Simulation summary

Calculations on the cobalt silver tin germanide CoAgSnGe2 (P21, No. 4) with r2SCAN meta-GGA yield a formation energy from the elements of 0.1 eV/atom. With r2SCAN+rVV10, we obtain for the yttrium bismuth iridium oxide YBiIrO5 (Pmm2, No. 25) a formation energy from the elements of -2.0 eV/atom. With r2SCAN meta-GGA, we obtain for AlMo3O6 (R32) a formation energy from the elements of -2.2 eV/atom. With r2SCAN+rVV10, we obtain for Bi2IrO5 (Pbam) a formation energy from the elements of -1.1 eV/atom. With r2SCAN meta-GGA, we obtain for Zr3Os3Si2B (P-62m) a formation energy from the elements of -0.8 eV/atom. With r2SCAN meta-GGA, we obtain for N2SiTi4 (Cmcm, No. 63) a formation energy from the elements of -1.4 eV/atom. Calculations on Sb3Si2 (P-3m1, No. 164) with r2SCAN+rVV10 yield a formation energy from the elements of 0.1 eV/atom. With r2SCAN meta-GGA, we obtain for CuLa2N4Si (P-1, No. 2) a formation energy from the elements of -1.2 eV/atom.